Simulation summary

DFT-r2SCAN gives Si substituting for Hf at the (011) twin boundary in monoclinic HfO2 (most stable site, charge 0, one solute atom per 1.13 nm²) a shortest Si–O interatomic distance involving the solute of 1.64 Å, a Bader charge of the silicon solute of 3.32 e and a silicon solute atomic volume from Voronoi analysis of 6.8 Å3.